1. LiGdTl (space group P6_3/mmc, hexagonal): DFT (PBE) formation energy -0.29 eV per atom
2. Ba3Lu2Au2O5 (space group I4/mmm, tetragonal): HSE06+D3 formation energy -2.62 eV per atom
3. K3AlH6 (space group I4/mmm, tetragonal): DFT (r2SCAN) formation energy -0.25 eV per atom
4. VFe2P (space group I4/mmm, tetragonal): DFT (r2SCAN) formation energy -0.20 eV per atom
5. Mn3Sb2As (space group C2/c, monoclinic): DFT (r2SCAN) formation energy -0.28 eV per atom
6. CrHfF6 (space group I4/mmm, tetragonal): r²SCAN+U+rVV10 formation energy -3.50 eV per atom
7. CaCo4O5 (space group Cmc21): r²SCAN+U formation energy -1.59 eV per atom
8. Cu4FeCr3O8 (space group R-3m, rhombohedral): r²SCAN+U formation energy -1.62 eV per atom
9. SiC (space group Pmn2_1, orthorhombic): DFT (r2SCAN) formation energy 0.07 eV per atom [measured: SiC (phase not stated): formation enthalpy = -65.3 kJ/mol (298 K, marked uncertain)]
10. CsAlF4 (space group P4/mmm, tetragonal): r²SCAN0 formation energy -3.74 eV per atom
11. Ti3Sb2Te (space group P6_3/mmc, hexagonal): DFT (r2SCAN) formation energy -0.62 eV per atom
12. Ag2YScO4 (space group C2/m): DFT (PBE) formation energy -2.26 eV per atom